Computed values

a-InGaZnO4 obtained at a quenching rate of 270 K ps⁻¹, O atom (bonded to 3 In; to 4 In without the defect; 3.50 Å from the defect) at interstitial H (charge -1; as H on metal; nearest metals Zn at 1.7 Å, In at 1.8 Å, Ga at 2.5 Å, Zn at 3.3 Å and Zn at 3.3 Å); HSE06 on r²SCAN geometries (remark: such values missed their lab check; a learned potential made the glass; usually not the lowest form at this charge; the sign means little, as η is near 1); ¹⁷O C_Q: -4.22 MHz